{"formula": "Be12Au", "sg": "I4/mmm", "case": "neutral Be vacancy (site 2 of 3), 52-atom cell", "xc": "HSE06", "near-Fermi-level density of states (DOS, window half-width ≈ 0.4 eV) [states/eV per atom]": 0.175}
{"formula": "Pd₇Nb", "sg": "I4/mmm, no. 139", "xc": "r²SCAN+SOC", "remark": "doubtful: it includes the strain energy of another functional's geometry", "enthalpy of formation [eV per atom]": -0.3}
{"formula": "Cu₇Ir", "sg": "Fm3̄m, no. 225", "case": "neutral C at an interstitial site (Cᵢ), 32-atom host supercell", "xc": "r2SCAN", "maximum displacement of a host atom from its unrelaxed position [Å]": 0.123}
{"formula": "AgPdZr", "sg": "I4mm, no. 107", "case": "(100) surface, thickness t = 8.7 Å", "xc": "HSE06", "near-Fermi-level density of states (DOS, window half-width ≈ 0.2 eV) [states/eV per atom]": 0.624}
{"formula": "Pt₅Co", "sg": "Cmmm, no. 65", "case": "(010) surface, thickness t = 11.6 Å", "xc": "N12", "near-Fermi-level density of states (DOS, window half-width ≈ 0.2 eV) [states/eV per atom]": 1.404, "spin polarization near the Fermi level [%]": -34.28, "highest spin moment of any atom [μ_B]": 1.933}
{"formula": "CaRbCl₃", "sg": "R3c, no. 161", "xc": "HSE06", "theoretical max. energy gap near E_F [eV]": 6.622, "theoretical occupied-unoccupied gap [eV]": 6.622}
{"formula": "Sn₂AgRh₂", "sg": "P4/mbm, no. 127", "case": "(100) surface, thickness t = 11.3 Å", "xc": "BEEF-vdW", "remark": "doubtful: it includes the strain energy of another functional's geometry", "surface energy σ [J/m2]": 1.3}
{"formula": "SnPdS", "sg": "P2₁3, no. 198", "case": "neutral S antisite on the Pd site (S_Pd), supercell size: 24 atoms, reference: pure elements", "xc": "HSE06", "remark": "doubtful: it includes the strain energy of another functional's geometry", "formation enthalpy [eV]": 1.3}